## clean Co(0001), reaction Ru(EtCp)(dmpd) → Ru(EtCp)* + dmpd* (Ru(EtCp)(dmpd) = (2,4-dimethylpentadienyl)(ethylcyclopentadienyl)ruthenium), 0.84 nm² cell, gas at 10 Pa
transition-state theory on r2SCAN+rVV10 results
remark: this method missed its lab check on sticking probabilities; a lower, reacted state exists; crowded by its periodic images; with estimated vibrations
log10 of the prefactor of the reaction from the adsorbed state in s⁻¹ (250 °C): 12.4
log10 of the rate constant of the reaction from the adsorbed state in s⁻¹ (250 °C): 7.4

## bare TaN(100), cubic phase, distorted, (cyclopentadienyl)tris(dimethylamido)hafnium adsorbed, 1.54 nm² cell
r2SCAN+rVV10 results
remark: not checked against measurements; a structure isn't fully relaxed; includes a rearrangement of the surface; the ideal slab's distortion is peculiar to this cell
molecular adsorption energy (negative if bound): -3.82 eV

## clean W(110), reaction Hf(NMe2)4 → C8H23HfN4* + H* (by C-H scission; Hf(NMe2)4 = tetrakis(dimethylamido)hafnium) at a full inhibitor layer of butanethiol (bound by BuSH → C4H9S* + ½ H2; 6.1 per nm²), less one molecule per cell,, 1.48 nm² cell, gas at 10 Pa
transition-state theory on r2SCAN+rVV10 results
remark: not checked against measurements; a higher saddle may lie on the way; a product has no bond to the surface, and might desorb; an unconfirmed saddle; the reference layer relaxed to a lower form; with estimated vibrations
log10 of the reverse rate constant in s⁻¹ (250 °C): -5.4

## clean TiN(100) surface, reaction C12H28NSi* → CH3* + C11H25NSi* at a full inhibitor layer of (dimethylamino)dimethyl(octyl)silane (bound by SiMe2(nOct)(NMe2) → SiC12H28N* + ½ H2; 1.1 per nm²), 1.78 nm² cell
rev-vdW-DF2//r2SCAN+rVV10 results
remark: r2SCAN+rVV10 missed its lab check on layers' densities and losses; the products may lie far above their lowest places
reaction energy (to the adsorbed products): 1.92 eV

## silicon (100)-(2×1) surface in which every dimer carries one NH$_2$ group and one hydrogen atom (NH$_2$ always on the same side of the row), reaction Si-H* + Ru(tmm)(CO)3 → Si-Ru(CO)3(tmm·H)* (Ru(tmm)(CO)3 = tricarbonyl(trimethylenemethane)ruthenium) at a full inhibitor layer of butanethiol (bound by BuSH + NH2* → C4H9S* + NH3; 3.4 per nm²), less one molecule per cell,, 1.18 nm² cell, gas at 10 Pa
transition-state theory on r2SCAN+rVV10 results
remark: not checked against measurements; its electronic state is in doubt; with estimated vibrations
Arrhenius activation energy of the reaction from the adsorbed state (250 °C): 1.68 eV
log10 of the prefactor of the reaction from the adsorbed state in s⁻¹ (250 °C): 12.3
log10 of the rate constant of the reaction from the adsorbed state in s⁻¹ (250 °C): -3.9
log10 of the reverse rate constant in s⁻¹ (250 °C): 0.9
log10 of the forward rate per site in s⁻¹, ignoring the reverse reaction (250 °C): -12.6

## hydroxylated m-HfO$_2$(-111) (2.3 terminal OH/nm², 2.3 bridging OH/nm²), reaction MoO2Cl2 → MoO2Cl* + Cl* at a full inhibitor layer of butanethiol (bound by BuSH + OH* → C4H9S* + H2O; 3.8 per nm²), 1.31 nm² cell, gas at 10 Pa
transition-state theory on ωB97M-V//r2SCAN+rVV10 results
remark: not checked against measurements; from a constrained structure, not a true saddle; the top may be a constrained point on the way into the layer; the top of the way in, as none of the reaction's own was located; with estimated vibrations
log10 of the rate constant of the reaction from the adsorbed state in s⁻¹ (400 °C): 6.5

## amorphous MoO$_3$ with 4.1 OH/nm² (model of the native oxide on Mo), reaction C4H12NOSi* + H2O → C4H13NOSi + OH* at a full inhibitor layer of bis(dimethylamino)dimethylsilane (bound by SiMe2(NMe2)2 + H* → SiC4H12N* + C2H7N; 2.0 per nm²), 1.46 nm² cell
HSE06-D3(BJ)//r2SCAN+rVV10 results
remark: r2SCAN+rVV10 missed its lab check on layers' densities and losses; one patch of a glass that a learned potential made
reaction energy (from the separated reactants to the separated products): 0.97 eV

## bare WC(0001), ending in W, reaction Ru(tmm)(CO)3 → Ru(tmm)(CO)2* + CO* (Ru(tmm)(CO)3 = tricarbonyl(trimethylenemethane)ruthenium) at a full inhibitor layer of aniline (bound by aniline → C6H6N* + ½ H2; 3.4 per nm²), less one molecule per cell,, 0.88 nm² cell, gas at 10 Pa
transition-state theory on optB88-vdW//r2SCAN+rVV10 results
remark: not checked against measurements; a higher saddle may lie on the way; a spectator ligand has slipped on or left its metal; the layer has a lower form; with estimated vibrations
log10 of the rate constant of the reaction from the adsorbed state in s⁻¹ (250 °C): 8.1

## amorphous Si3N4 with 4.3 NH2 and 4.3 NH per nm², reaction N-H* + Ir(MeCp)(chd) → N-Ir(chd)* + MeCpH (Ir(MeCp)(chd) = (1,3-cyclohexadiene)(methylcyclopentadienyl)iridium), 1.16 nm² cell
optB88-vdW//r2SCAN+rVV10 results
remark: not checked against measurements; includes a surface proton's move; its edge-sharing tetrahedra may be unusually reactive; one patch of a glass that a learned potential made; the slab has a lower form
reaction energy (from the separated reactants to the adsorbed products): -0.01 eV
reaction energy (from the separated reactants to the separated products): 0.56 eV
desorption energy of the gaseous product: 0.57 eV

## GaN(0001) with 0.75 ML OH + 0.25 ML H$_2$O on the surface Ga atoms, reaction O-H* + Ru(EtCp)2 → O-Ru(EtCp)* + EtCpH (Ru(EtCp)2 = bis(ethylcyclopentadienyl)ruthenium), 1.05 nm² cell, gas at 10 Pa
transition-state theory on rev-vdW-DF2//r2SCAN+rVV10 results
remark: this method missed its lab check on sticking probabilities; a lower path may exist; the polar slab has an unscreened field; the slab has a lower form
Arrhenius activation energy of the reaction from the adsorbed state (250 °C): 2.43 eV
log10 of the rate constant of the reaction from the adsorbed state in s⁻¹ (250 °C): -11.2
log10 of the reverse rate constant in s⁻¹ (250 °C): 5.3
log10 of the reaction probability per collision (250 °C): -23.4

## clean Cu(111), reaction [C2H3O2]* + Ru(chd)(CO)3 → [C2H3O2]Ru(chd)(CO)2* + CO (Ru(chd)(CO)3 = tricarbonyl(1,3-cyclohexadiene)ruthenium) at a full inhibitor layer of acetic acid (bound by AcOH → C2H3O2* + ½ H2; 6.7 per nm²), less one molecule per cell,, 1.48 nm² cell, gas at 10 Pa
transition-state theory on r2SCAN+rVV10 results
remark: not checked against measurements; an unconfirmed saddle; with estimated vibrations
log10 of the net rate per site in s⁻¹, ignoring competing reactions (150 °C): -18.8
log10 of the net rate per site in s⁻¹, ignoring competing reactions (250 °C): -15.5
log10 of the net rate per site in s⁻¹, ignoring competing reactions (350 °C): -13.3

## Cu2O(100) with 5.6 bridging OH per nm² (a model of copper's native oxide), carrying the product of O-H* + Ru(EtCp)(NC4H4) → O-Ru(EtCp)* + pyrrole, H2 adsorbed, 1.43 nm² cell
transition-state theory on optB88-vdW//r2SCAN+rVV10 results
remark: not checked against measurements; the precursor's own reaction is doubtful
Arrhenius activation energy of molecular desorption (250 °C): 0.04 eV
log10 of the rate constant of molecular desorption in s⁻¹ (150 °C): 12.7
log10 of the rate constant of molecular desorption in s⁻¹ (250 °C): 12.8
log10 of the rate constant of molecular desorption in s⁻¹ (350 °C): 12.8
log10 of the rate constant of molecular desorption in s⁻¹ (450 °C): 12.9

## amorphous Al$_2$O$_3$ with 7.2×10¹⁴ OH/cm², reaction SiCl4 → SiCl3* + Cl* (with one of the surface's OH pulled off it and onto the Si in the product's settled form, so that the unit has no bond to the surface), 1.11 nm² cell
r2SCAN+rVV10 results
remark: this method missed its lab check on barriers; a higher saddle may lie on the way; includes a surface proton's move; one patch of a glass that a learned potential made; other bonds change too; the slab has a lower form
activation barrier (from the adsorbed state): 0.20 eV

## H/Ge(100)-(2×1) (1 H per dimer atom) vs a-HfO$_2$ (OH density 6.7 nm⁻²), initial uptake of MoO2Cl2 with no inhibitor, precursor at 10 Pa
transition-state theory on HSE06-D3(BJ)//r2SCAN+rVV10 (no better than guessing on published processes) results
remark: r2SCAN+rVV10 missed its lab check on sticking probabilities; first steps on ideal surfaces, not a film's selectivity; one patch of a glass that a learned potential made; this approach missed its lab check on selectivity
log10 of the uptake rate on H-terminated Ge over that on HfO2 (550 °C): -6.3

## clean Ru(0001), (cyclopentadienyl)tris(dimethylamido)hafnium adsorbed on a full inhibitor layer of benzenethiol (bound by PhSH → C6H5S* + ½ H2; 1.9 per nm²), 1.57 nm² cell, gas at 10 Pa
transition-state theory on r2SCAN+rVV10 results
remark: not checked against measurements; with estimated vibrations
log10 of the equilibrium fractional coverage by the intact molecule, ignoring reactions (250 °C): -7.3

## amorphous WO$_3$, OH coverage 4.1 nm⁻² (native WOx model), reaction C5H13O2Si* + H* → C3H8 + C2H6O2Si* at a full inhibitor layer of trimethoxy(propyl)silane (bound by Si(nPr)(OMe)3 + H* → SiC5H13O2* + CH4O; 2.0 per nm²), 1.46 nm² cell
transition-state theory on r2SCAN+rVV10 results
remark: this method missed its lab check on layers' densities and losses; a higher saddle may lie on the way; a lower path may exist; a structure isn't fully relaxed; one patch of a glass that a learned potential made; with estimated vibrations
log10 of the net rate per site in s⁻¹, ignoring competing reactions (150 °C): -11.5
log10 of the net rate per site in s⁻¹, ignoring competing reactions (250 °C): -7.0
log10 of the net rate per site in s⁻¹, ignoring competing reactions (350 °C): -3.9
log10 of the net rate per site in s⁻¹, ignoring competing reactions (450 °C): -1.7